Simulation summary

Zn₃Pt₄Mn (I4/mmm) by r²SCAN -> ω_p 4.37 eV, Fermi velocity v_F (rms) 7.18 ×10⁵ m/s, electrical resistivity times electron MFP 20.5 ×10⁻¹⁶ Ω m², minimum unscreened plasma frequency 4.07 eV, Drude plasma energy (maximum over directions) 4.91 eV, product of resistivity and electron mean free path along the most favourable axis 17.0 ×10⁻¹⁶ Ω m²
RuLa₃Sr (Cmmm) by r²SCAN -> ε″ (interband, 0.5 eV) 60, ε″ (interband, 0.75 eV) 39, ε″ (interband, 1 eV) 31, ε″ (interband, 1.25 eV) 26, ε″ (interband, 1.5 eV) 20, ε″ (interband, 2 eV) 17
Ga₃In₂Sr₃ (Cmcm) by r²SCAN -> volume 27.6 Å³ per atom
InCo₂Np₂ (P4/mbm) by r²SCAN -> density of electronic states at ε_F 1.00 per eV per atom
Pd₄LaP₂ (P4₂/mnm) by r²SCAN -> bare intraband plasma frequency ħω_p 3.36 eV, smallest eigenvalue of the unscreened plasma frequency tensor 2.84 eV, energy of the lowest-lying plasmon 15.50 eV, Q_LSP (−ε′/ε″) at 633 nm 0.04, α_s (opaque sample) 45 %, VLT (10 nm film) 31 %
Ga₄Rh₄La₃ (C2/m) by r²SCAN -> bare intraband plasma frequency ħω_p 2.98 eV, smallest eigenvalue of the unscreened plasma frequency tensor 2.91 eV, energy of the lowest-lying plasmon 12.64 eV, Q_LSP (−ε′/ε″) at 633 nm 0.15, α_s (opaque sample) 41 %, VLT (10 nm film) 29 %
Ga₂Nb₃N (P4₁32) by r²SCAN -> bare intraband plasma frequency ħω_p 1.80 eV, energy of the lowest-lying plasmon 19.45 eV, α_s (opaque sample) 43 %, VLT (10 nm film) 21 %, mean imaginary dielectric constant ε₂ due to interband transitions at wavelengths of 800 to 2500 nm 49
K2CrI4 (I4/mmm) by HSE06 -> magnitude of the largest Cr magnetic moment within atomic spheres 3.80 μB
quasi-skutterudite Sn₁₃Ir₄Ca₃ by r²SCAN -> bulk modulus 86 GPa
PaFeCsO₅ (C2/c) by r²SCAN+U shifted to the HSE06 gap -> n (λ = 589 nm, E at 3° to c) 2.04, refractive index at 589 nm nearly normal to the bc plane 2.77, index of refraction for b-polarized light (589 nm) 3.20
FrBrCl (I4/mmm) by r²SCAN + spin-orbit coupling -> energy separation of the spin-split valence bands 0.00 meV, VB spin-splitting coefficient α 0.00 eV Å, conduction-electron spin splitting 0.00 meV, spin-splitting strength α in the conduction band 0.00 eV Å
PaTlGeO₅ (C2/c) by r²SCAN -> O 2p PDOS per atom integrated over occupied states 4.8, normalized first moment of the occupied O 2p projected density of states about the VBM -2.57 eV
C₁₆H₁₆N₂O₄Se (C2/c) by r²SCAN+rVV10 -> nearest-neighbour bond length d(C–H) 1.08 angstrom, nearest-neighbour bond length d(H–O) 1.08 angstrom, nearest-neighbour bond length d(C–O) 1.23 angstrom, nearest-neighbour bond length d(C–N) 1.33 angstrom, NN C–C separation 1.35 angstrom, nearest-neighbour bond length d(C–Se) 1.95 angstrom
Ti5V(PO4)6 (P1) by r²SCAN+U shifted to the HSE06 gap -> static refractive index n(0) 2.00, ε_inf 3.98, n(589 nm) 1.61, Δn (long-wavelength limit) 0.592, Δn(589 nm) 0.756, photon energy hν at the 1 per micron onset of direct absorption 1.45 eV
Mo₄ErNa₅O₁₆ (I4₁/a) by HSE06 (remark: 4f levels left out) -> computed bandgap 5.32 eV
Ga₁₂NiLa₄ (Im-3m) by r²SCAN -> C_abs/V of a small sphere in water (400–700 nm) 12 μm²/μm³, C_abs/V of a small sphere in water (700–1350 nm) 3.2 μm²/μm³
Chevrel-phase Mo₆PuSe₈ by r²SCAN -> density of electronic states at ε_F 0.49 per eV per atom
Cs2KBi (P63/mmc) by r²SCAN+rVV10 -> m* of holes parallel to the (001) plane 1.8 m₀, hole effective mass along the c axis 1.9 m₀
BiCdSrF (P4/nmm) by r²SCAN+rVV10 -> electron effective mass in the ab plane 0.12 m₀, m_e* along c 0.34 m₀
SnSe₂O₆ (Pa-3) by r²SCAN shifted to the HSE06 gap -> photon energy hν at the 10 per micron onset of direct absorption 6.09 eV, direct optical absorption coefficient α at λ = 589 nm 0.00 per μm, ideal solar cell efficiency for a 0.5 μm thick absorber with direct absorption only 0.0 %
Cr₂YNa₃S₆ (C2/m) by HSE06 -> computed bandgap 2.64 eV
Rh₂CaGeSi (P4/nmm) by r²SCAN -> reflectivity (450 nm) 46 %, reflectivity (550 nm) 56 %, reflectivity (633 nm) 62 %, reflectivity (650 nm) 63 %
MgCaCs₂As₂ (Ibam) by HSE06 -> computed bandgap 2.06 eV
Rh₂MoZr₃ (P4/mmm) by r²SCAN -> mean Bader charge on zirconium atoms 1.41 e, mean Bader charge on molybdenum atoms -1.17 e, mean Bader charge on rhodium atoms -1.53 e